First-principles data

tetragonal BiLaTe (No. 129) / phonons alone in PBEsol, at 300 K / electron MFP at 300 K 14.2 nm
ZrBeSi (I41md) / phonons alone in PBEsol, at 300 K / electron MFP at 300 K 57.0 nm
Hf2B2Bi (P-6m2) / phonons alone in PBEsol, at 300 K / electron MFP at 300 K 7.3 nm
hexagonal ZnCuCa₂ (No. 194) / phonons alone in PBEsol, at 300 K / electron MFP at 300 K 11.5 nm
cubic AuLi₂Ge (No. 216) / phonons alone in PBEsol, at 300 K / electron MFP at 300 K 9.2 nm
cubic BiZr₃ (No. 223) / phonons alone in PBEsol, at 300 K / electron MFP at 300 K 1.0 nm
ZrCuSn (P63mc) / phonons alone in PBEsol, at 300 K / electron MFP at 300 K 5.6 nm
hexagonal InTi₂B (No. 194) / phonons alone in PBEsol, at 300 K / electron MFP at 300 K 5.9 nm
trigonal Sr₂NaN (No. 164) / phonons alone in PBEsol, at 300 K / electron MFP at 300 K 20.5 nm
tetragonal OsLu₂ (No. 139) / phonons alone in PBEsol, at 300 K / electron MFP at 300 K 21.3 nm
rock-salt LaO (No. 225) / phonons alone in PBEsol, at 300 K / electron MFP at 300 K 6.0 nm
tetragonal ZnTcZrLu (No. 99) / phonons alone in PBEsol, at 300 K / electron MFP at 300 K 5.3 nm
LiN2 (P63/mmc) / phonons alone in PBEsol, at 300 K / electron MFP at 300 K 5.2 nm
rhombohedral MoWTiC₃ (No. 160) / phonons alone in PBEsol, at 300 K / electron MFP at 300 K 19.1 nm
cubic AlAg₂Sc (No. 225) / phonons alone in PBEsol, at 300 K / electron MFP at 300 K 8.2 nm
tetragonal CuZrGeAs (No. 129) / phonons alone in PBEsol, at 300 K / electron MFP at 300 K 22.5 nm